First-principles data

[PET-OMat-S (machine-learned potential)] Zr2IrP [P21/m], (001) surface, 7.1 Å film: surface energy per unit area = 1.48 J m⁻²
[r2SCAN] Cd2ZnS2Se [Cm], neutral selenium vacancy (site 1 of 2), cell size N_atoms = 24: average displacement of first-nearest-neighbor atoms away from the defect site = -0.225 Å, largest displacement of a host atom = 0.510 Å
[SevenNet-0 (machine-learned potential)] intermetallic SrLa2 [P-3m1]: volume = 42.5 A^3/atom
[rev-vdW-DF2] In2Se3S2 [Cm]: me* = 0.19 m₀
[r2SCAN] intermetallic SrMg2PtIn [I4mm]: N(E) within ~0.2 eV of EF = 0.502 states/eV per atom
[PBEsol] intermetallic Fe2CoAl [F-43m]: theoretical electronic band gap = 0.00 eV
[HSE06] intermetallic Fe5Ir [Cmmm], (010)-oriented surface, 4.3 Å thick: work function = 3.31 eV
[PBEsol] intermetallic Sc4RhPd2Ag [R-3m], (10-10)-oriented surface, 6.7 Å thick: N(E) within ~0.2 eV of EF = 0.808 states/eV per atom
[PBEsol] NiSeO4 [Cmcm]: largest local spin magnetic moment μ_spin = 1.567 μ_B
[LDA+U] VMoF6 [R-3], (10-10) surface, 7.4 Å film: ionization potential = 6.12 eV
[r2SCAN] AgC2O2 [P21/c], phosphorus dopant on a carbon site (site 2 of 2), P doping level: 6.25% (remark: doubtful): theoretical largest spacing between adjacent energy levels near the Fermi level = 0.820 eV
[r2SCAN] Mn3Fe2Co [Cmm2], (010) surface, 5.9 Å film: surface energy per unit area = 1.79 J m⁻²
[r2SCAN] rubidium calcium antimonide (RbCaSb) [P4/nmm], (100)-oriented surface, 8.0 Å thick: theoretical lowest direct band-gap energy E_dir = 1.154 eV
[LDA] ordered AlP0.4Sb0.6 [R3m] (remark: doubtful: the gap is so narrow that the bands may be inverted): me* = 0.14 m₀
[r2SCAN] CuTa2O6 [P-1] (remark: not the ground state): largest local spin magnetic moment μ_spin = 0.704 μ_B
[rVV10] ordered In0.5Ga0.5S0.5Se0.5 [R3m]: enthalpy of formation = -0.57 eV per atom
[PET-OMat-S (machine-learned potential)] intermetallic NbCrMo [Imma]: arithmetic mean of the Voigt and Reuss shear moduli = 48.58 GPa, E_Hill = 135.4 GPa, highest phonon frequency at q = 0 for the cell used in the calculation = 355.3 cm⁻¹, mixing energy relative to NbCr2 and NbMo2 in the Fd-3m structure = 4.505 meV/atom, Voigt-Reuss-Hill Poisson ratio ν_VRH = 0.394, aggregate compressional wave velocity VP = 5.708 km s⁻¹
[HSE06] InB4Sb5 [Cm], neutral boron vacancy (site 1 of 2), cell size N_atoms = 30: N(E) within ~0.4 eV of EF = 0.131 states/eV per atom
[r2SCAN+SOC] cesium vanadium chloride (CsVCl6) [F-43m] (remark: doubtful): me* = 3.45 m₀
[r2SCAN0] SrPtPoO6 [P312], neutral interstitial argon, cell size N_atoms = 27: theoretical largest spacing between adjacent energy levels near the Fermi level = 3.076 eV, theoretical HOMO-LUMO energy gap ΔEHL = 3.076 eV
[r2SCAN] zirconium gold arsenide (Zr4AuAs) [P4/mcc]: enthalpy of formation = -0.71 eV per atom
[HSE06] YCuSTe [R-3m], Ag substituting for Cu, 12.5% Ag: theoretical largest spacing between adjacent energy levels near the Fermi level = 2.009 eV, theoretical HOMO-LUMO energy gap ΔEHL = 2.009 eV
[PBEsol] ordered CdSe0.2Te0.8 [I-4m2], (100)-oriented surface, 9.1 Å thick: surface energy per unit area = 0.27 J m⁻²
[HSE06+D3] matlockite-type bismuth oxide bromide, two-dimensional crystal, layer number N = 1: mean nearest-neighbour distance = 2.602 Å, out-of-plane distance between the outermost atoms = 5.709 Å, unit-cell edge length a = 3.887 Å
[HSE06] KSrCaBiO5 [Imm2] (remark: doubtful: the cell and its end members may not have kept one structure): mixing energy relative to KSr2BiO5 and KCa2BiO5 in the Immm structure = 8.521 meV/atom
[r2SCAN+D3(BJ)-ATM] intermetallic BaCa2LaAg4 [R-3m], neutral lanthanum on the calcium site, cell size N_atoms = 32: N(E) within ~0.4 eV of EF = 0.693 states/eV per atom
[PBEsol] AgGaSTe [Cc], (010) surface, 8.4 Å film: electron affinity χ = 3.98 eV
[HSE06] LiAlTe2 (lithium aluminum telluride) [I-42d]: theoretical largest spacing between adjacent energy levels near the Fermi level = 3.162 eV, theoretical HOMO-LUMO energy gap ΔEHL = 3.162 eV
[HSE06] intermetallic Ba2ZnAl [R3m], (11-20)-oriented surface, 8.9 Å thick: N(E) within ~0.2 eV of EF = 0.903 states/eV per atom
[PBEsol] Al2GeSe [I-42d]: theoretical electronic band gap = 1.13 eV
[r2SCAN] CuGeAsTe [R3m], silicon dopant on an arsenic site, 1 in every 7 substituted: N(E) within ~0.4 eV of EF = 0.251 states/eV per atom
[r2SCAN] CrRh5 [Cmmm], (010) surface, 16.8 Å film: mean nearest-neighbour distance = 2.634 Å, film thickness (nucleus to nucleus) = 15.00 Å, shortest interatomic distance = 2.590 Å